Ba4SeS2Te [Pmmm] was studied in MGGAC (remark: doubtful), where its electron effective mass equals 0.42 m_0.
Within HLE17, triclinic Ag₂Zn₂In₂TeSe₅ [P1] is found to have an electron effective mass of 0.13 m_0.
Within GFN1-xTB (tight binding), hexagonal SiSn [P6̄m2] (biaxially strained by +0.8% in the (0001) plane) is found to have an elastic strain energy of 0.790 meV atom⁻¹ and a direction-averaged in-plane stress σ_ip (positive for tension) of 0.627 GPa.
Within GFN1-xTB (tight binding), monoclinic Ga₂Al₂P₃Sb [C2] is found to have a volume of 23 Å³ per atom.